DFT results

PBEsol predicts that the band of the O-H stretch of OH bonded to Si (2 modes per cell) at the reacting site before the step Hf-O-H* + HfCl4 → Hf-O-HfCl3* + HCl (earlier: HfCl4 binds at O-H and loses Cl as HCl, then H2O replaces the grafted group's Cl with OH, releasing HCl (three times)) on α-cristobalite SiO₂(101) slab bearing 4.9 single silanols (≡Si-OH) per square nanometer of surface (1.6 nm² cell) (remark: not checked against measurements) has an infrared intensity (per cell, field normal to the surface) of 7.1 km/mol.

PBEsol predicts that the band of the wag of BH2 bonded to two Si (one mode per cell) at the reacting site after the step B2H6(g) → BH3* + BH3(g) (at the two atoms of one dimer (bare Si and bare Si)) on Si(001)-(2×1) slab with the remaining surface sites passivated by hydrogen (2.4 nm² cell) (remark: not checked against measurements; the product may have lower forms; rough, from few k-points) has an infrared intensity (per cell, summed over both in-plane directions) of 29 km/mol.